Task: estimate the r²SCAN+rVV10 result for the reaction Zn-O + HF → Zn-F + H-O of one molecule with one Zn-O bond in amorphous Zn2SiO4 (at one 1.95 Å bond picked as typical, with the attacked Zn bonded to 4 O, and the leaving O to 1 Si and 2 Zn at angles of 109° and 135° to the bond) (remark: a learned potential made the glass; the attacked bond doesn't fully break).
Answer: theoretical Γ-point band gap of the product supercell 2.83 eV